Simulation summary

orthorhombic AgRuRh2Co2 (Pmm2), 1/1 SL
functional: LDA
remark: doubtful: it includes the strain energy of another functional's geometry
ΔHf: 0.29 eV/atom

trigonal In2As2TeSSe4 (P3m1), 1/1 SL
functional: rev-vdW-DF2
ΔHf: -0.27 eV/atom

tetragonal Fe3AlSiGe (P4/mmm), 1/1 SL
functional: r²SCAN
ΔHf: -0.08 eV/atom

hexagonal Co4PtNi (P6/mmm)
functional: PBEsol
ΔHf: 0.03 eV/atom

orthorhombic LaCoInGaBi (Pmmm), 1/1 SL
functional: PET-OMat-S (machine-learned potential)
ΔHf: -0.40 eV/atom

rhombohedral NaTmSe2 (R-3m)
functional: MACE-MPA-0 (machine-learned potential)
ΔHf: -1.71 eV/atom

orthorhombic RuSb (Pnma)
functional: TM
remark: doubtful: it includes the strain energy of another functional's geometry
ΔHf: -0.21 eV/atom

rhombohedral SrCeN2 (R-3m)
functional: r²SCAN
ΔHf: -1.45 eV/atom

orthorhombic Ti2SiGe (Pmc2_1), 1/1 SL
functional: optB86b-vdW
remark: doubtful: it includes the strain energy of another functional's geometry
ΔHf: -0.68 eV/atom

cubic Ba4Mg3Cd (Im-3m)
functional: PBEsol+D3(BJ)
remark: doubtful: it includes the strain energy of another functional's geometry
ΔHf: -0.07 eV/atom

tetragonal Ta2Ti2WRu3 (P4mm), 2/2 SL
functional: LDA
remark: doubtful: it includes the strain energy of another functional's geometry
ΔHf: -0.43 eV/atom

tetragonal Fe4Al3Si (P4/mmm)
functional: MACE-MPA-0 (machine-learned potential)
ΔHf: -0.39 eV/atom

trigonal Ni2Ga2Al (P-3m1)
functional: RPA@r²SCAN
ΔHf: -0.48 eV/atom

monoclinic LuScNAs (P2_1/m), 2/2 SL
functional: PET-OMat-S (machine-learned potential)
ΔHf: -1.44 eV/atom

orthorhombic Pt3Rh3Mg4In2 (Pmma), 2/2 SL
functional: r²SCAN
ΔHf: -0.67 eV/atom

orthorhombic YZrNi2Al (Imm2)
functional: r²SCAN
ΔHf: -0.50 eV/atom

LuOBr, nanosheet
functional: LDA
remark: doubtful: it includes the strain energy of another functional's geometry
ΔHf: -3.20 eV/atom

ZnSiSb2 (I-42d)
functional: PET-OMat-S (machine-learned potential)
ΔHf: 0.04 eV/atom

trigonal Pd2Ga3 (P-3m1)
functional: r²SCAN
ΔHf: -0.54 eV/atom

Ti6SnGeN2 (Amm2), 1 + 1 superlattice
functional: r²SCAN+SOC
remark: doubtful: it includes the strain energy of another functional's geometry
ΔHf: -1.16 eV/atom

monoclinic TaMoIr4Co2 (C2), 2/2 SL
functional: PET-OMat-S (machine-learned potential)
ΔHf: -0.39 eV/atom

BaCaHg2Ge2 (P-3m1), 1 + 1 superlattice
functional: PBEsol
ΔHf: -0.56 eV/atom

chalcopyrite ZnSnAs2 (I-42d)
functional: PBEsol+D3(BJ)
remark: doubtful: it includes the strain energy of another functional's geometry
ΔHf: -0.09 eV/atom
expt.: formation enthalpy = -58.6 kJ/mol

cubic NiGe2 (Fm-3m)
functional: PBEsol
ΔHf: -0.23 eV/atom